Computed values

- diamond cubic elemental silicon, C_i-Au_Si complex, charge 0, spin 3/2, about Cs symmetry, nucleus: Si with 3 Si at 2.34 to 2.35 Å and 1 Au at 2.49 Å, 5.06 Å from the atom with the most spin, mean of 2 alike: r²SCAN on HSE06 geometries (remark: a state with opposed spins is lower; the ground state is unsure) local spin population from Voronoi analysis 0.254 electrons
- 4H-carborundum, V_C-P_C complex, 4H polytype, charge 0, spin 1/2, on the hexagonal site of C and the quasi-cubic site of C, about Cs symmetry, nucleus: C with 4 Si at 1.88 to 1.92 Å, 1.92 Å from the atom with the most spin, mean of 2 alike: r²SCAN on HSE06 geometries (remark: this charge is never the stable one) local spin population from Voronoi analysis 0.074 electrons
- alpha-quartz silicon(IV) oxide in P3221, N_O-C_O complex, charge 0, spin 1/2, about C1 symmetry, nucleus: Si with 3 O at 1.62 to 1.64 Å and 1 C at 1.87 Å, 1.87 Å from the atom with the most spin: DD-PBE0 on HSE06 geometries local spin population from Voronoi analysis 0.021 electrons
- monoclinic hafnium(IV) oxide in P21/c, La_Hf, charge +1, spin 1, about C1 symmetry, nucleus: Hf with 7 O at 2.04 to 2.18 Å, 2.04 Å from the atom with the most spin: r²SCAN on HSE06 geometries (remark: a lower, rearranged state exists) local spin population from Voronoi analysis -0.020 electrons
- beta-Si3N4 in P63/m, O on N's site next to P on Si's site, charge -1, spin 1/2, on the N site with 3 Si at a mean 1.73 Å, about C1 symmetry, nucleus: P with 2 N at 1.74 to 1.76 Å, part of the defect and with the most spin: PBEsol on HSE06 geometries (remark: this charge is never the stable one) local spin population from Voronoi analysis 0.528 electrons
- HfSiO4 in I41/amd, vacancy of O next to a vacancy of O, charge -1, spin 1/2, about C1 symmetry, nucleus: Hf with 7 O at 2.11 to 2.28 Å, 3.49 Å from the atom with the most spin: DD-PBE0 on HSE06 geometries (remark: this charge is never the stable one) local spin population from Voronoi analysis 0.129 electrons
- sinoite (disilicon dinitride oxide), V_O-C_N complex, charge 0, spin 1/2, about C1 symmetry, nucleus: Si with 1 O at 1.63 Å, 2 N at 1.72 Å and 1 C at 1.82 Å, 1.82 Å from the atom with the most spin: PBEsol on HSE06 geometries local spin population from Voronoi analysis 0.015 electrons